NaH2F3 (P21/m) by GGA-PBE → E_form -2.05 eV/atom; vs expt.: NaH2F3 (phase not stated): formation enthalpy = -295.2 kcal/mol (single crystal, 298 K)
Sr2CaAsN (Imma) by HSE → calculated band gap Eg 1.11 eV
sodium nickel telluride Na2NiTe (Cmcm) by GGA-PBE → E_form -0.38 eV/atom
ZnAl2S4 (Fd-3m) by GGA-PBE → crystallographic density Dx 3.20 g/cc, E_compound − E_competing phases -27 meV/atom, cohesive energy 3.92 eV/atom; vs expt.: density = 3.306 g/cm³ (spinel, X-ray density)
calcium chromium thorium nitride Ca3CrTh2N4 (Pmm2) by the learned potential PET-OMATPES, at its own relaxed structure and not DFT's → V (MLIP-relaxed) 19.52 A^3/atom, ΔEf (MLIP-only relaxation) -1.100 eV/atom, energy above hull after MLIP-only relaxation 211 meV/atom
BiRbClF6 (P-1) by G0W0@HSE06 → lowest direct HSE06+G0W0 bandgap 5.26 eV, excess of the smallest direct quasiparticle bandgap over the fundamental one in one-shot GW from HSE06 0.34 eV
CrO2H2 (I4122), start: HSE06 by G0W0@HSE06 → G₀W₀(HSE06) fundamental gap 4.52 eV, spin-conserving Eg^dir (G0W0/HSE06) 4.88 eV, spin splitting of the conduction band edge (HSE06+G0W0) 0.00 eV, splitting between majority- and minority-spin valence band edges in HSE06-based G0W0 0.00 eV
sodium europium oxide NaEuO2 (R-3m) by r2SCAN+rVV10 (remark: the magnetic order is undecided) → magnetic moment per atom 1.50 Bohr magnetons per atom
barium magnesium fluoride Ba2MgF6 (I4/mmm) by an optimally tuned hybrid with spin-orbit coupling → calculated band gap Eg 11.54 eV
cesium thallium palladium fluoride CsTlPdF6 (F-43m) by r²SCAN → mean atomic volume 18.4 A^3/atom
VMgSiO4 (Imma) by r²SCAN → mean atomic volume 9.9 A^3/atom
zirconium titanium boride Zr6Ti7B16 (P-3m1) by r²SCAN → E_form -0.88 eV/atom
TaSi2PN6 (P-1) by HSE → calculated band gap Eg 2.75 eV
barium cobalt ruthenium oxide Ba2CoRuO6 (C2/m) by r²SCAN → crystallographic density Dx 6.63 g/cc, E_compound − E_competing phases -17 meV/atom, cohesive energy 5.31 eV/atom
Ir2S2BrCl (Pmm2) by r2SCAN+rVV10 → crystallographic density Dx 7.48 g/cc, E_compound − E_competing phases 22 meV/atom, cohesive energy 4.55 eV/atom
lanthanum nickel phosphide La5Ni4P5 (R-3m) by GGA-PBE → magnetic moment per atom 0.00 Bohr magnetons per atom
TlRhF6 (R-3) by HSE → calculated band gap Eg 2.92 eV
uranium iron boride UFeB4 (Cmmm) by r²SCAN → mean atomic volume 9.6 A^3/atom
NaBO2 (sodium metaborate) (R-3c) by HSE → calculated band gap Eg 5.91 eV
defect chalcopyrite zinc indium telluride by r²SCAN → crystallographic density Dx 5.56 g/cc, E_compound − E_competing phases -16 meV/atom, cohesive energy 2.70 eV/atom; vs expt.: density = 5.83 g/cm³ (defect chalcopyrite)
copper molybdenum chloride Cu3MoCl6 (R-3) by r2SCAN+rVV10 → highest magnetic moment on any atom 1.88 μB, μ_0M_s 0.00 T, min(E_non-FM) − EFM -261 meV per magnetic atom
Ta2O4IBr (Amm2) by HSE → calculated band gap Eg 1.55 eV
sodium lithium barium hydride NaLiBa2H6 (P4mm) by r²SCAN → magnetic moment per atom 0.00 Bohr magnetons per atom
cobalt tungsten iodide CoWI5 (C2/m) by r2SCAN+U+rVV10 → mean atomic volume 37.9 A^3/atom